Within r²SCAN, Gd3NbO7 in C2221 is found to have a mean on site force constant (Gd) of 208 N/m, a mean on site force constant (Nb) of 443 N/m and a mean on site force constant (O) of 180 N/m. MgTiW(PO4)3 in Cc was studied in r2SCAN+U, where its mean on site force constant (Mg) equals 98 N/m, its mean on site force constant (Ti) equals 315 N/m, its mean on site force constant (W) equals 525 N/m, its mean on site force constant (P) equals 1003 N/m and its mean on site force constant (O) equals 353 N/m. InS in P63/mmc was studied in r2SCAN+rVV10, where its mean on site force constant (In) equals 141 N/m and its mean on site force constant (S) equals 127 N/m. Zr2Ni2InBi in I-42d was studied in r²SCAN, where its mean on site force constant (Zr) equals 161 N/m, its mean on site force constant (Ni) equals 134 N/m, its mean on site force constant (In) equals 148 N/m and its mean on site force constant (Bi) equals 172 N/m.